We ran PBEsol+U on a (100)-oriented GeTiO4 surface (space group Cmmm, #65) (13.0 Å thick film) (remark: doubtful: it includes the strain energy of another functional's geometry) and found that its surface energy is 0.7 J/m².

When a (001)-oriented orthorhombic perovskite calcium titanium trioxide surface (10.7 Å thick film) is calculated with GGA-PBE (remark: doubtful: it includes the strain energy of another functional's geometry), the surface energy is 0.8 J/m².

When a (010)-oriented VWSi4 surface (space group Cmmm, #65) (11.7 Å thick film) is calculated with r²SCAN (remark: doubtful: it includes the strain energy of another functional's geometry), the surface energy is 2.5 J/m².

When a (10-10)-oriented Mn3Ir surface (space group P63/mmc, #194) (8.9 Å thick film) is calculated with r²SCAN+rVV10 (remark: doubtful), the surface energy is 3.3 J/m².